Simulation summary

When a Zn atom (bonded to 4 O; 3.69 Å from the defect) at interstitial H (charge +1; as a hydroxyl; nearest metals In at 2.6 Å, In at 2.6 Å, Zn at 3.7 Å, Zn at 3.7 Å and Zn at 3.8 Å) in low-density a-InGaZnO4 (ρ = 4.75 g/cm³) is calculated with r2SCAN (remark: such values missed their lab check; a learned potential made the glass), the quadrupole coupling C_Q of ⁶⁷Zn is 23.5 MHz and the field-gradient asymmetry η is 0.14.